r²SCAN+D3(BJ) run on In2AlGa3Se6 (P-1), P-1 order with 20% unlike pairs (remark: doubtful: it includes the strain energy of another functional's geometry) finished: configurational energy (Cm ordering taken as zero) = 8.094 meV/atom